compound, functional, remark, dissociation energy at 0 K [eV]
dissociation of AsO(OH)⁻ into As(OH)⁻ and O in the gas phase, ωB97M-V//ωB97X-D3(BJ), not checked against measurements, 5.66